Computed values

* BaCaGa4O8 [Imm2], electrons: r²SCAN+SOC 900 K Seebeck coefficient when doped to 1e+18 carriers per cubic centimeter -511 μV/K, 900 K Seebeck coefficient when doped to 1e+19 carriers per cubic centimeter -315 μV/K, 900 K Seebeck coefficient when doped to 1e+20 carriers per cubic centimeter -138 μV/K
* RbNaMgP2O7 [Cmc21, orthorhombic], free holes: r²SCAN+SOC 900 K Seebeck coefficient when doped to 1e+18 carriers per cubic centimeter 798 μV/K, 900 K Seebeck coefficient when doped to 1e+19 carriers per cubic centimeter 600 μV/K, 900 K Seebeck coefficient when doped to 1e+20 carriers per cubic centimeter 401 μV/K, 900 K Seebeck coefficient when doped to 1e+21 carriers per cubic centimeter 199 μV/K
* Ta2NbO7F [Cmmm], holes: HSE06+SOC 900 K Seebeck coefficient when doped to 1e+18 carriers per cubic centimeter 795 μV/K, 900 K Seebeck coefficient when doped to 1e+19 carriers per cubic centimeter 597 μV/K, 900 K Seebeck coefficient when doped to 1e+20 carriers per cubic centimeter 399 μV/K, 900 K Seebeck coefficient when doped to 1e+21 carriers per cubic centimeter 206 μV/K
* Cu2HgGeTeS3 [Cm, monoclinic], free holes: r²SCAN+SOC (remark: The undoped crystal's own electrons and holes change the coefficient by 10 μV/K or more up to 10¹⁸ per cm³ at 300 K, up to 10¹⁹ at 600 K and up to 10²⁰ at 900 K, and the second set's often at heavier doping and lower temperature too. Those values, of which some even have their sign reversed, hang on the gap, and on giving electrons and holes the same relaxation time. r2SCAN usually makes a gap too narrow. HSE06 gives these bands a gap of 0.80 eV) 900 K Seebeck coefficient when doped to 1e+18 carriers per cubic centimeter -102 μV/K, 900 K Seebeck coefficient when doped to 1e+19 carriers per cubic centimeter -49 μV/K, 900 K Seebeck coefficient when doped to 1e+20 carriers per cubic centimeter 267 μV/K, 900 K Seebeck coefficient when doped to 1e+21 carriers per cubic centimeter 167 μV/K
* Sr2Bi2O5 [P21/m, monoclinic], free holes: HSE06+SOC 900 K Seebeck coefficient when doped to 1e+18 carriers per cubic centimeter 751 μV/K, 900 K Seebeck coefficient when doped to 1e+19 carriers per cubic centimeter 552 μV/K, 900 K Seebeck coefficient when doped to 1e+20 carriers per cubic centimeter 355 μV/K, 900 K Seebeck coefficient when doped to 1e+21 carriers per cubic centimeter 166 μV/K
* brenkite (Ca2(CO3)F2), free holes: HSE06+SOC (remark: The holes are so heavy that they may hop rather than move in bands, which the calculation assumes) 900 K Seebeck coefficient when doped to 1e+18 carriers per cubic centimeter 870 μV/K, 900 K Seebeck coefficient when doped to 1e+19 carriers per cubic centimeter 672 μV/K, 900 K Seebeck coefficient when doped to 1e+20 carriers per cubic centimeter 473 μV/K, 900 K Seebeck coefficient when doped to 1e+21 carriers per cubic centimeter 272 μV/K
* SrZnPF [P4/nmm, tetragonal], free holes: r²SCAN+SOC (remark: The undoped crystal's own electrons and holes change the coefficient by 10 μV/K or more up to 10¹⁸ per cm³ at 900 K, and the second set's often at heavier doping and lower temperature too. Those values hang on the gap, and on giving electrons and holes the same relaxation time. r2SCAN usually makes a gap too narrow. HSE06 gives these bands a gap of 1.69 eV) 900 K Seebeck coefficient when doped to 1e+18 carriers per cubic centimeter 702 μV/K, 900 K Seebeck coefficient when doped to 1e+19 carriers per cubic centimeter 522 μV/K, 900 K Seebeck coefficient when doped to 1e+20 carriers per cubic centimeter 323 μV/K, 900 K Seebeck coefficient when doped to 1e+21 carriers per cubic centimeter 125 μV/K
* Nb2O5 [P21/m, monoclinic], electron transport: HSE06+SOC 900 K Seebeck coefficient when doped to 1e+18 carriers per cubic centimeter -725 μV/K, 900 K Seebeck coefficient when doped to 1e+19 carriers per cubic centimeter -527 μV/K, 900 K Seebeck coefficient when doped to 1e+20 carriers per cubic centimeter -329 μV/K, 900 K Seebeck coefficient when doped to 1e+21 carriers per cubic centimeter -137 μV/K